Simulation summary

## SnGe3 in R3m
HSEsol results
computed energy gap: 0.00 eV

## Al2NiPt in P4/mmm
hybrid DFT (HSE06) results
computed energy gap: 0.00 eV

## GaAlN2 in R3m
hybrid DFT (HSE06) results
computed energy gap: 3.91 eV

## AuNbTa in P4/nmm, on the lattice of TaNbPd
hybrid DFT (HSE06) results
computed energy gap: 0.00 eV